Computed values

1. tetragonal LiIrGe (space group P4/nmm, No. 129): r²SCAN volume per atom 17 Å³ per atom
2. rhombohedral Mn3MoO6 (space group R3, No. 146): r2SCAN+U volume per atom 11 Å³ per atom